DFT results

Compound; System; Method; Remark; Result
As dangling bond (backed by two Ga and one As) with added OH near the interface of Al2O3 on As-terminated GaAs(001); bottom As-terminated (001) GaAs/Al2O3 interface #2, site 1.2 Å into GaAs; r2SCAN; "one site in one model; one charge is only metastable; a lower structure may be missing; the passivant also bonds to other atoms; the passivant doesn't stay bonded at the defect; the defect moves or rebonds away from this site; its depth differs with its charge; the same calculation in HSE06 missed its lab check"; transition level above valence band of GaAs (0/-2) -0.18 eV
near-interface oxygen vacancy in the HfO2/Ga-terminated GaAs(001) stack; 4.4 Å into the amorphous HfO2 from interface 2, the lower cation-terminated (001) face of GaAs against HfO2, at a site bonded to 3 Hf; HISS; "one site in one model; one charge is only metastable; the same calculation in HSE06 missed its lab check"; transition level above valence band of GaAs (+1/0) 1.96 eV